According to DFT-r2SCAN, the (010) surface of ZrSb (space group Cmcm) (15.6 Å film) has an E_vac − EF of 4.6 eV.
According to r2SCAN+rVV10, Ni3AuIn2 (space group P-6m2) has a DOS near EF (about ±0.4 eV) of 0.662 states/eV per atom.
According to DFT-PBEsol, the Bᵢ× defect in CaPt₂ (space group P6₃/mmc) (periodic cell with 36 atoms) has a DOS near EF (about ±0.4 eV) of 0.534 states/eV per atom.
At the DFT-HSE06 level, the Nb_W defect in Sr₂CaWN₄ (space group Pmn2₁) (1-in-4 replacement) shows a substitution energy E_sub of 1.1 eV.
At the TM level, Ca₇In₃O₂ (space group Cmmm) shows a DOS near EF (about ±0.4 eV) of 0.338 states/eV per atom.
At the DFT-r2SCAN level, a (110)-oriented film of RhPdZnGa (thickness ≈ 8 Å, Sn substituted for the outermost Ga) shows an E_vac − EF of 4.6 eV.
At the DFT-r2SCAN level, a neutral Sn vacancy (site 2 of 3) in Sn3Ge13 (space group Cm) (32-atom cell) shows a mean outward relaxation of the nearest neighbours around the defect of -0.537 Å and a maximum atomic displacement in the host lattice of 1.390 Å.
At the HISS+SOC level, a (110)-oriented film of AuBi (approximately 10 Å thick) shows a DOS near EF (about ±0.2 eV) of 0.447 states/eV per atom.
According to DFT-r2SCAN, a (111) slab of cubic potassium hexabromoiridate (11.7 Å thick layer) has a surface energy of 0.1 J/m2.
At the HSE06+D3 level, GaAl2Se3 (space group C2/m) (remark: doubtful: the cell may not be fully relaxed) shows a unit cell dimension a of 16.91 Å, a unit cell dimension b of 3.735 Å, a lattice constant c of 9.853 Å, a calculated density of 3.991 g cm⁻³ and an angle β between the conventional lattice vectors a and c of 105.3 °.
At the DFT-PBEsol level, the Co_Cr defect (next to 8 Cr) in V₃Cr₅ (space group Im-3m) (1-in-20 replacement) shows a substitution energy E_sub of 0.4 eV.
At the HISS level, a (010) slab of Ga₂AlB₂P₅ (space group Cm) (3.5 Å thick layer) shows a computed direct gap Eg,dir of 2.790 eV.